DFT results

Task: estimate the r2SCAN+rVV10 result for La4CuAu2Sb8 in I-42m.
Answer: formation energy -0.90 eV/atom

Q: What does r2SCAN+rVV10 give for Ba5In4Te4Se7 in Imm2?
A: The formation energy is -1.51 eV/atom.